DFT results

Within r²SCAN, Rb2HI (space group P4/mmm) (remark: doubtful: the cell and its end members may not have kept one structure) is found to have an energy of mixing from RbI and RbH in the Fm-3m structure of 113.5 meV/atom. Within PBEsol, Rb4HI3 (space group Pm-3m) (remark: doubtful: the cell and its end members may not have kept one structure) is found to have an energy of mixing from RbI and RbH in the Fm-3m structure of 62.84 meV/atom.